DFT results

clean GaN(101̄0) surface, reaction Ga(CH3)3(g) → Ga(CH3)2* + CH3* (dissociative adsorption; Ga(CH3)2 goes to the N atom and CH3 to the Ga atom) at two top atoms that surface each other across a trough (bare Ga and bare N), 1.32 nm² supercell by r²SCAN+rVV10 → Ga-N distance at the transition state (a bond that the reaction forms) 2.08 Å, C-Ga distance at the transition state (a bond that the reaction forms) 2.74 Å, Ga-C distance at the transition state (a bond that the reaction breaks) 2.06 Å, lower bound on the transition state's imaginary frequency 52 cm-1